DFT results

Crystal & Case & Method & Remark & ε(0/-1) − E_VBM, Si₀.₅Ge₀.₅ [eV] \\
\hline
V_Ge center in the near-interface region of SiO₂-on-Si₀.₅Ge₀.₅(001) with Si₀.₅Ge₀.₅ strained in plane to Si & distance into Si₀.₅Ge₀.₅ from interface 2: 3.3 Å, first coordination shell of 2 Ge and 2 Si & HISS & one site in one model; a nearby site is lower; a lower state of another sort isn't counted; not converged with the cell's size; the same calculation in HSE06 missed its lab check & 0.22 \\